DFT results

amorphous InGaZnO4 of low density (5.53 g/cm³), O atom (neighbours Ga at 1.82 Å (which has 4 O), Ga at 1.83 Å (4 O), In at 2.10 Å (5 O)), defect-free, quenched sample 8; r2SCAN (remark: not checked against measurements; a learned potential made the glass); O 1s XPS binding energy shift (initial-state approximation) referenced to the mean of all O sites in the defect-free film 0.06 eV